crystal, symmetry, method, magnetic moment per atom [μ_B/atom]
Bi5S7, #12, r²SCAN, 0.00
ZrSe2, P-3m1, HSE06+D3, 0.00
chalcopyrite zinc silicon diarsenide, -, r²SCAN, 0.00
MgPdIn4, #140, r²SCAN, 0.00
Pb4SnTeS4, #160, r²SCAN, 0.00
InAsSe, Pnma, rev-vdW-DF2, 0.00
Ni2Sb3Te, #6, r2SCAN+rVV10, 0.00
Cu2SiTe2Se, #36, r²SCAN, 0.00
CuAl2S4, #227, r2SCAN+rVV10, 0.00
CdInSbS, R3m, r2SCAN+rVV10, 0.00
MoPd7, #225, r²SCAN, 0.17
tetragonal zircon BiVO4, I41/amd, r2SCAN+rVV10, 0.00